First-principles data

1. CdSr2PAs in Cmc2_1, No. 36: HISS+SOC mean electron mass 0.17 electron masses
2. Pt2Y7Se2 in Imm2, No. 44, neutral platinum vacancy (V(Pt)), 33-atom cell, from the pure elements: r²SCAN defect formation energy 3.81 eV